With Stillinger-Weber (force field), we obtain for a two-dimensional crystal of MoSSe (+1% in-plane biaxial strain) (remark: without LO-TO splitting) a highest zone-center phonon frequency of 490 cm⁻¹.
Calculations on TaVN (space group P4/nmm, #129) with DFT-PBEsol yield a density of states within about 0.2 eV of the Fermi level of 0.430 states/eV per atom, a shear modulus (Hill average) of 165.7 GPa, a Young's modulus (Hill average) of 420.3 GPa, an elastic constant C11 of 538.2 GPa, an elastic constant C12 of 241.3 GPa and an elastic constant C13 of 169.0 GPa.
With r²SCAN+rVV10, we obtain for AlGa3P2Sb2 (space group Cm, #8) a density of states within about 0.2 eV of the Fermi level of 0.294 states/eV per atom.
Calculations on GaAl2 (space group I4/mmm, #139) (under 5 GPa pressure) with WC yield a density of states within about 0.2 eV of the Fermi level of 0.375 states/eV per atom.
Calculations on sphalerite zinc(II) selenide with DFT-PBEsol yield a Poisson's ratio (Hill average) of 0.307, a longitudinal speed of sound in a polycrystal of 4.400 km/s, a transverse speed of sound in a polycrystal of 2.322 km/s and an elastic Debye temperature of 274.0 K. Experiment gives ZnSe (F-43m) a Poisson's ratio of 0.28 (sphalerite, CVD material), a longitudinal speed of sound of 4.27 km/s (298 K), a transverse speed of sound of 2.46 km/s and a Debye temperature of 271 K.
Calculations on Pb2ZrTiO6 (lead zirconate titanate 50/50) (space group P4mm, #99) ((001) plane strained biaxially by -1.2%) with DFT-PBEsol yield a lattice constant a of 3.941 Å, a lattice constant c of 8.640 Å, a density of 8.037 g/cm³, a mean distance to the nearest neighbour of 2.051 Å, a shortest distance from Ti to its first shell of neighbours of 1.761 Å and a longest distance from Ti to its first shell of neighbours of 1.761 Å.
With rVV10, we obtain for SrSiP2 (space group P3m1, #156) (remark: without LO-TO splitting) a highest zone-center phonon frequency of 538 cm⁻¹.
With DFT-PBE, we obtain for Cd2Hg2S3Se (space group P3m1) (+2% biaxial strain in the (10-10) plane) a volume of 28 Å³ per atom.